First-principles data

Task: estimate the r2SCAN shifted to the HSE06 gap + SOC result for BaAg2PbCl6 [R3].
Answer: onset of direct absorption at 1 per μm 3.65 eV, calculated onset above band gap 0.22 eV, onset of direct absorption at 10 per μm 4.54 eV, direct absorption at 589 nm 0.00 per μm and efficiency of an ideal solar cell 0.5 μm thick by direct absorption 0.6 %

Q: What does DFT-r2SCAN give for Sc5ZrRu4 [P4/mmm, tetragonal]?
A: The resistivity times mean free path along worst axis is 18.3 ×10⁻¹⁶ Ω m² and the spin polarisation of current is 1 %.

Q: What does DFT-r2SCAN give for LaMg2Au4Zn [R-3m, rhombohedral]?
A: The states at the Fermi level per eV per atom of its element (La 5d) is 1.22, the states at the Fermi level per eV per atom of its element (La 4f) is 0.088, the states at the Fermi level per eV per atom of its element (Au 5d) is 0.075 and the states at the Fermi level per eV per atom of its element (Zn 3d) is 0.005.

Q: What does DFT-r2SCAN give for LiVIrGa [F-43m, cubic]?
A: The distance to the next valence band is 1.96 eV.

Q: What does DFT-r2SCAN give for Ba2Au7Zn12 [P-6, hexagonal]?
A: The formation energy is -0.36 eV/atom.

Task: estimate the r2SCAN+rVV10 result for C9H13N5O3 [P-1, triclinic].
Answer: mean Bader charge (C) 0.89 e, mean Bader charge (H) 0.18 e, mean Bader charge (O) -1.25 e and mean Bader charge (N) -1.31 e

Q: What does r2SCAN+U give for KLaPuCl6 [P-31c]?
A: The field gradient Vzz (K) is 0.33 ×10²¹ V/m², the field gradient's asymmetry (K) is 0.00, the quadrupole coupling size (K) is 0.480 MHz, the highest NQR line (K) is 0.240 MHz, the field gradient Vzz (La) is 3.83 ×10²¹ V/m² and the field gradient's asymmetry (La) is 0.00.

Task: estimate the DFT-r2SCAN result for Sn2GeSi [I-42d, tetragonal].
Answer: field gradient Vzz (Sn) 2.41 ×10²¹ V/m², field gradient's asymmetry (Sn) 0.98, field gradient Vzz (Ge) 0.081 ×10²¹ V/m², field gradient's asymmetry (Ge) 0.00, quadrupole coupling size (Ge) 0.385 MHz and highest NQR line (Ge) 0.064 MHz

Q: What does r2SCAN+rVV10 give for V5Te8 [P-3m1, trigonal]?
A: The mean Bader basin volume (V) is 11.8 Å³ and the mean Bader basin volume (Te) is 33.5 Å³.

Task: estimate the r2SCAN+rVV10 result for ScAlTe3 [Ama2].
Answer: electron mass (along a) 0.31 m_e and electron mass (along c) 1.2 m_e

Task: estimate the DFT-r2SCAN result for Cr3Mn2Ga2 [R-3m, rhombohedral].
Answer: nearest neighbours (Cr–Mn) 2.52 Å and nearest neighbours (Mn–Ga) 2.62 Å

Task: estimate the r2SCAN+rVV10 result for C5H10ClNO [P212121, orthorhombic].
Answer: electrons per atom (filled shells, N 2p) 2.9, band centre from the valence band top (filled shells, N 2p) -4.51 eV, electrons per atom (filled shells, Cl 3p) 5.7 and band centre from the valence band top (filled shells, Cl 3p) -0.24 eV

Q: What does DFT-r2SCAN give for MgNi4Si6 [I-42m, tetragonal]?
A: The colour CIELAB (L*) is 72, the colour CIELAB (a*) is 2, the colour CIELAB (b*) is -6 and the colour CIELAB (C*) is 6.

Q: What does r2SCAN+U give for Tl2Pb2NpO6 [C2/m, monoclinic]?
A: The magnetisation is 0.052 T.

Task: estimate the DFT-r2SCAN result for TiTaAl [Pnma, orthorhombic].
Answer: permittivity at 633 nm (ε1) 5.1 and permittivity at 633 nm (ε2) 25

Task: estimate the DFT-r2SCAN result for LiAc2NbO6 [P21/c, monoclinic].
Answer: distance to the next valence band 0.00 eV